Task: estimate the r2SCAN-D4//ωB97X-D3(BJ) result for the gas-phase dissociative ionization e⁻ + La(iPrCp)2 → La(iPrCp)⁺ (rearranged) + iPrCp + 2 e⁻ (remark: not checked against measurements).
Answer: Eth (thermochemical, 0 K) 8.62 eV

Task: estimate the DFT (r2SCAN) result for an O atom (bonded to 2 In and 1 Ga; 3.28 Å from the defect) at interstitial H (charge +1; as a hydroxyl; nearest metals Ga at 2.4 Å, In at 2.5 Å, Zn at 2.8 Å, Ga at 2.9 Å and In at 3.4 Å) in amorphous oxide with a metal composition of In:Ga:Zn = 2:2:1 (remark: not checked against measurements; a learned potential made the glass; without the cell's charged background, about 0.2 eV higher per unit of positive charge; with the core hole its sign may differ).
Answer: initial-state ΔBE(O 1s) vs. the O mean in the defect-free film -0.62 eV and initial-state chemical shift of the O 1s XPS binding energy from the same atom's defect-free value 0.01 eV

Task: estimate the PBEsol on HSE06 geometries result for a Zn–C defect pair (Zn(Si)–C(i)) in Si (charge -1, spin 1/2, about C2v symmetry, nucleus: Si with 4 Si at 2.37 to 2.46 Å, 3.84 Å from the atom with the most spin, mean of 2 alike) (remark: a lower, rearranged state exists; the isotropic part lacks core polarization).
Answer: ²⁹Si isotropic hyperfine coupling constant 4.98 MHz and axial component b of the ²⁹Si hyperfine tensor (A∥ = a + 2b) 0.02 MHz

Task: estimate the r2SCAN+rVV10 result for one Sn atom on free-standing pristine monolayer 1T-PtSe2 (where it lands).
Answer: Bader charge of Sn 0.77 e, Hirshfeld spin population of Sn, N↑ − N↓ 0.00 μ_B, total spin moment of the cell 0 μ_B and closest Sn–Se distance 2.77 Å

Task: estimate the PBEsol + harmonic transition-state theory on rescaled r2SCAN geometries and vibrations result for H migration by the interstitial mechanism in TaN in P-62m (no tunneling, in the fastest direction, along [001]) (remark: not checked against measurements).
Answer: log₁₀ D (D in m²/s) at 100 °C -35.6, log₁₀ D (D in m²/s) at 400 °C -22.3, log₁₀ D (D in m²/s) at 800 °C -16.1, diffusion Ea (local Arrhenius slope, 400 °C) 2.22 eV and log10 D0 (D0 in m²/s, T = 400 °C) -5.6

Q: What does ωB97M-V//r2SCAN+rVV10 give for the reaction O-H* + HfI4 → O-HfI3* + HI at a full inhibitor layer of (dimethylamino)trimethylsilane (bound by SiMe3(NMe2) + H* → SiC3H9* + C2H7N; 2.5 per nm²), less one molecule per cell, on amorphous HfO2 with 6.7 OH/nm² (1.19 nm² surface unit cell) (remark: not checked against measurements; a higher saddle may lie on the way; a lower path may exist; one patch of a glass that a learned potential made; the top may be a constrained point on the way into the layer)?
A: The transition-state energy referenced to the reactants at infinite separation is -0.73 eV and the ΔE‡ shift of the TS level by the inhibitor (inhibited − uninhibited, best site on each) is 1.52 eV.

Q: What does transition-state theory on rev-vdW-DF2//r2SCAN+rVV10 give for the reaction Hf(NEtMe)4 → Hf(NEtMe)3* + NEtMe* (Hf(NEtMe)4 = tetrakis(ethylmethylamido)hafnium) at a full inhibitor layer of butylphosphonic acid (bound by BuPO3H2 → PC4H10O3* + ½ H2; 5.7 per nm²) on pristine Ru(0001) (lateral cell area 1.57 nm², under 10 Pa of gas) (remark: not checked against measurements; a surface atom is drawn up, over an unknown barrier; from a constrained structure, not a true saddle; the final products' energy is unknown; the reference layer relaxed to a lower form; the top may be a constrained point on the way into the layer; with estimated vibrations)?
A: The log10 of net reaction events per site per second at 150 °C, disregarding competing reactions is -82.5, the log10 of net reaction events per site per second at 250 °C, disregarding competing reactions is -68.1 and the log10 of net reaction events per site per second at 350 °C, disregarding competing reactions is -58.2.

Q: What does r2SCAN+rVV10 give for P21/c Hf0.5Zr0.5O2 with 6.25% of the cations replaced by In and 6.25% by Ta (zero external stress, random alloy modelled by one Hf14Zr14In2Ta2O64 SQS)?
A: The mean Born dynamical charge of In is 3.68 e, the mean Born dynamical charge of Hf is 5.19 e, the mean Born dynamical charge of Zr is 5.26 e, the mean Born dynamical charge of Ta is 6.28 e and the mean Born dynamical charge of O is -2.60 e.

Q: What does transition-state theory on RPBE//r2SCAN+rVV10 give for the etch step *PtCl3 + *Cl → PtCl4(g) (the Pt is an adatom, and takes Cl from the terrace) on Pt(111) with a terrace Cl coverage of 3.7 nm⁻² (surface unit cell of 1.07 nm²) (remark: not checked against measurements; a higher saddle may lie on the way; its electronic state is in doubt; the products lie above the transition state)?
A: The decimal logarithm of the rate constant for surmounting the barrier (s⁻¹) at T = 25 °C is 4.7, the decimal logarithm of the rate constant for surmounting the barrier (s⁻¹) at T = 250 °C is 8.1 and the decimal logarithm of the rate constant for surmounting the barrier (s⁻¹) at T = 600 °C is 10.0.

Q: What does hybrid DFT (HSE06) give for a Co interstitial (Co(i)) in InGaZnO4 (indium gallium zinc oxide) in P2/m, No. 10 (ordered-cation model, at the energy minimum of the migration pathway) (remark: a rival form or path lies close; not checked against measurements)?
A: The relaxation volume (charge state +2, electron reservoir at the VBM) is 21.0 Å3 and the relaxation volume at charge +2, Fermi level at the bottom of the conduction band is 28.4 Å3.

Task: estimate the DFT (r2SCAN) result for an In atom (bonded to 6 O; 3.67 Å from the defect) at an O vacancy (charge +2; the missing O was bonded to 2 In and 1 Ga; nearest metals In at 2.4 Å, In at 2.5 Å, Ga at 3.0 Å, In at 3.2 Å and Ga at 3.4 Å) in amorphous In-Ga oxide (In:Ga = 3:1) (remark: not checked against measurements; a learned potential made the glass; without the cell's charged background, about 0.2 eV higher per unit of positive charge; with the core hole its sign may differ).
Answer: initial-state ΔBE(In 1s) vs. the In mean in the defect-free film 0.11 eV and initial-state chemical shift of the In 1s XPS binding energy from the same atom's defect-free value 0.08 eV

Q: What does harmonic transition-state theory on optB88-vdW//rev-vdW-DF2 give for the bond-breaking step that turns adsorbed Ti(CH3) into adsorbed Ti(CH2) plus hydrogen adatom on N/Ti-terminated TiN(100) (remark: the same calculation in rev-vdW-DF2 missed its lab check on barriers; the program warned about an electronic state; the barrier may be too low, as DFT didn't follow the whole path)?
A: The log10 of the forward rate constant in s⁻¹ at 200 °C is 6.7, the log10 of the forward rate constant in s⁻¹ at 300 °C is 7.9, the log10 of the forward rate constant in s⁻¹ at 400 °C is 8.6 and the log10 of the backward rate constant in site⁻¹ s⁻¹ at 300 °C and unit coverages is 13.1.

Q: What does optB88-vdW//rev-vdW-DF2 give for the cleavage of adsorbed Si2Cl6 into adsorbed SiCl2SiCl3 and one Cl adatom on the Si-terminated (021) face of TiSi2 in the C49 structure (lattice constants ordered a < c < b) (remark: the same calculation in rev-vdW-DF2 missed its lab check)?
A: The activation energy from the adsorbed reactant is 0.50 eV and the Ea,app (from the gas-phase reactant) is -0.14 eV.

Q: What does HISS give for O vacancy with added H near the amorphous HfO2/amorphous In3GaZn2O8 interface (depth in a-In3GaZn2O8 = 0.5 Å, relative to interface 2) (remark: one site in one model; the defect moves or rebonds away from this site; a lower structure may be missing; the passivant doesn't stay bonded at the defect; includes a wider rearrangement of the stack; not checked against measurements)?
A: The ΔE_pass relative to H2 molecules, EF at mid-gap of a-In3GaZn2O8 (negative = exothermic) is -1.40 eV.

Task: estimate the HISS result for interstitial H near the a-HfO2/a-SiO2 interface (2.5 Å from interface 2 in a-SiO2, bonded to 1 O for q = +1 and to 1 Si for q = -1) (remark: one site in one model; a metastable level in HSE06; includes a wider rearrangement of the stack; the H stays a proton, with its electrons on the stack's own atoms; the same calculation in HSE06 missed its lab check).
Answer: ε(+1/0) − E_VBM, a-HfO2 5.57 eV

Task: estimate the transition-state theory on optB88-vdW//r2SCAN+rVV10 (no better than guessing on published processes) result for the initial uptake of MoCl5 after the inhibitor butylphosphonic acid (100 Pa; a full layer wherever it stays) on pristine Mo(110) against a methylated amorphous SiO2 model of SiOCH bearing 2.8 Si-CH3 and 1.4 OH groups per nm² (under 10 Pa of precursor) (remark: r2SCAN+rVV10 missed its lab check on sticking probabilities; first steps on ideal surfaces, not a film's selectivity; one patch of a glass that a learned potential made; the limits are for a further step that takes 1 s or no time; the slab may have a lower form; this approach missed its lab check on selectivity).
Answer: lower bound on the orders of magnitude by which uptake is faster on Mo(110) than on SiOCH at 250 °C -38.4 and upper bound of log_10(r_Mo(110)/r_SiOCH), r = uptake rate, at 250 °C 0.5